Computed values

* Nb(CH3O)2/NbSi2(10-12) (Si-terminated): r2SCAN+rVV10//rev-vdW-DF2 (remark: the same calculation in rev-vdW-DF2 missed its lab check) reaction energy to form it from solid niobium and gaseous CH4, H2O and H2 -0.53 eV
* the aqueous oxidation of the Si-Si bond of Si(SiH3)2F-SiH3 (a cluster model of silicon) by H2O2, 3 further explicit waters, etchant at 1 mol/L, multistep oxidation: ωB97M-V/SMD//B3LYP-D4 (remark: this method missed its lab check; the change with temperature is unreliable) Gibbs energy of activation at 80 °C taken as the largest increase from the reactants or any preceding minimum 84.4 kJ/mol, log10 of the pseudo-first-order Eyring rate constant per bond in s⁻¹ at 80 °C and 1 mol/L etchant 0.4
* GaN (space group P63mc), wurtzite structure, in uniaxial strain normal to (11-20), lateral lattice held: HSE06 on r2SCAN geometries (remark: not checked against measurements) estimated ideal uniaxial strength with fixed lateral dimensions (stress at the r2SCAN peak strain) 42.1 GPa
* lone Mo ad-atom on Fe(110): RPBE (remark: functionals disagree on its spin) d_min(adatom–Fe) at the saddle point of the lowest-energy hopping path 2.17 Å, saddle-point height over the outermost atom of the clean surface, lowest-energy hopping path 1.60 Å, Bader charge at the transition state of the lowest-barrier hop 0.19 e, adatom local spin magnetic moment, magnitude, by Hirshfeld analysis at the saddle of the minimum-barrier hop 1.38 Bohr magnetons
* wurtzite zinc oxide (space group P63mc, hexagonal), substitutional Ga impurity at the Zn site paired with a substitutional Li impurity at the Zn site, charge 0, atom: Ga with 4 O at 1.84 to 1.89 Å, part of the defect: PBEsol ΔSCF on r2SCAN geometries (remark: such values missed their lab check, which had only other elements) ΔEB(Ga 2p) relative to Ga_Zn (q = +1) -0.49 eV
* H2PO4⁻-mediated Ta–O bond scission in the Ta2O5 model cluster TaO(OH)2-OTaO(OH)2 in water, 3 further explicit waters, etchant at 1 mol/L, a path on which the metal first binds the new group: r2SCAN-D4/SMD//B3LYP-D4 (remark: this method missed its lab check; includes the metal's uptake of water; the metal may hold too few waters; forms with a further bridge, which can be much lower, were left out) free energy of the pre-reaction complex with respect to the isolated reactants at 25 °C -55.8 kJ/mol, activation free energy from the separated reactants to the first transition state (Ta–O bond formation) at 25 °C -39.3 kJ/mol, Gibbs free energy at 25 °C of intermediate Int1 (after the metal binds a new ligand other than water, before bond cleavage) referenced to the infinitely separated reactants -96.1 kJ/mol, relative free energy of the second transition structure (H transfer) at 25 °C, with the sum of the isolated reactants set to zero -65.9 kJ/mol, Gibbs free energy of the second intermediate (bond intact, new non-water ligand on the metal) relative to the separated reactants at 25 °C -74.1 kJ/mol, G(product complex) − G(separated reactants) at 25 °C -45.8 kJ/mol
* cyclopentadiene adsorbed on Ni(111): detailed balance with unit sticking on r2SCAN+rVV10//rev-vdW-DF2 (remark: the same calculation in rev-vdW-DF2 missed its lab check on binding energies) log10 of the thermal desorption rate constant k_des in s⁻¹ at 200 °C -1.9, log10 of the thermal desorption rate constant k_des in s⁻¹ at 300 °C 1.4, log10 of the thermal desorption rate constant k_des in s⁻¹ at 400 °C 3.8
* Cd-doped polar orthorhombic Hf0.5Zr0.5O2 (Pca2₁) with Cd on 9.38% of cation sites and charge-compensating vacancies on 4.69% of O sites, stress-free, one quasi-random Zr15Hf14Cd3O61 cell, single domain, axis 1 the long one and 3 along the polarization as counted from fluorite: HSE06 (remark: not checked against measurements; the polar phase is strongly distorted; a more distorted form of the stress-free polar phase is lower) piezoelectric stress coefficient e31 0.06 C/m2, piezoelectric stress coefficient e32 -0.86 C/m2, piezoelectric stress coefficient e15 0.54 C/m2, piezoelectric stress coefficient e24 1.05 C/m2
* gaseous 1-isopropylcyclopentadiene (iPrCpH), C atom (bonded to 3 C), isolated molecule: r2SCAN+rVV10 C-C bond length (min) 1.35 Å, longest C–C bond length 1.50 Å
* quartz (silica) (space group P3221, trigonal), substitutional C impurity at the O site paired with a substitutional C impurity at the O site, charge -1, spin 1/2, about C1 symmetry, nucleus: O with 2 Si at 1.60 to 1.64 Å, 2.86 Å from the atom with the most spin: HSE06 smallest-magnitude principal value of the ¹⁷O hyperfine tensor -9.10 MHz, ¹⁷O A-tensor eigenvalue of intermediate magnitude -9.24 MHz, ¹⁷O principal hyperfine coupling constant (largest in magnitude) -14.4 MHz, A_iso^core(¹⁷O) 1.08 MHz
* dissociation of adsorbed Ir(CH2CHCH2) into adsorbed Ir(CH2CHCH) and H on the Al/Ir-terminated IrAl(110) surface: rev-vdW-DF2 (remark: this method missed its lab check) energy barrier for the surface reaction from the adsorbed initial state 0.74 eV
* Ru(0001)-(2×2) with 0.25 ML of O in hcp sites, C atom (bonded to H, O and 2 C) of intact adsorbed AlMe2(OiPr), coverage 0.99 per nm²: r2SCAN+rVV10 length of the C–H bond 1.10 Å, length of the C–O bond 1.46 Å, bonded C–C distance 1.52 Å, perpendicular height above the outermost heavy atom of the adsorbate-free substrate 1.9 Å
* the reaction Sc(Me-amd)(Cp)* → Sc(Cp)* + Me-amd* on Al/Sc-terminated Al3Sc(111), Me-amd: N,N'-dimethylacetamidinate: r2SCAN+rVV10//rev-vdW-DF2 (remark: the same calculation in rev-vdW-DF2 missed its lab check; no saddle, and the path may rise further) forward barrier on the proposed reaction coordinate, measured from the adsorbed reactant 0.62 eV
* the gas-phase reaction ZnMe(GeH3) → ZnMe + GeH3: ωB97M-V//PBE0-D3(BJ) bond-breaking enthalpy at 298 K 279.8 kJ/mol, Gibbs free energy of reaction at 298 K and 1 bar 237 kJ/mol, Gibbs free energy of reaction at 500 K and 1 bar 206 kJ/mol, Gibbs free energy of reaction at 700 K and 1 bar 175 kJ/mol
* amorphous In-Ga mixed oxide with a molar In-to-Ga ratio of 1:5, Ga atom (bonded to 4 O; to 5 O without the defect; 2.22 Å from the defect) at an O vacancy holding two H (charge +2; as one H on metal and a hydroxyl; the missing O was bonded to 3 Ga; nearest metals Ga at 2.0 Å, Ga at 2.2 Å, Ga at 2.6 Å, Ga at 3.2 Å and Ga at 3.4 Å): r2SCAN (remark: not checked against measurements; a learned potential made the glass; without the cell's charged background, about 0.2 eV higher per unit of positive charge; with the core hole its sign may differ) Ga 1s binding energy shift without final-state effects, relative to the Ga average in the defect-free film 0.49 eV, defect-induced initial-state shift in the Ga 1s binding energy of the same atom 0.44 eV
* HfZrO4 (HZO) (space group Pc, monoclinic), H at an interstitial site, polar orthorhombic phase, Hf and Zr in alternate (001) planes, charge -1, C1 symmetry, local vibrational mode: the 3rd highest of 3: r2SCAN harmonic vibrational frequency 1104 1/cm, harmonic frequency calculated in the 96-atom host supercell with one k-point 1108 1/cm, harmonic vibrational frequency of the deuterated defect (H → D) 831 1/cm